| compound | space group | case | theory | remark | highest zone-center phonon frequency [cm⁻¹] |
|---|---|---|---|---|---|
| Os$_{2}$S$_{5}$ | C2/m, no. 12 | - | MACE-MPA-0 (machine-learned potential) | without LO-TO splitting | 459 |
| K$_{2}$LiTlI$_{4}$ | P2/m, no. 10 | - | PET-OMat-S (machine-learned potential) | without LO-TO splitting | 148 |
| SnMo$_{2}$S$_{5}$Se | Cm, no. 8 | (001) in-plane biaxial strain of -3% | rVV10 | without LO-TO splitting | 433 |
| Na3In2GaO6 | P-31m | +2% uniaxial strain along [0001] | r2SCAN | without LO-TO splitting | 524 |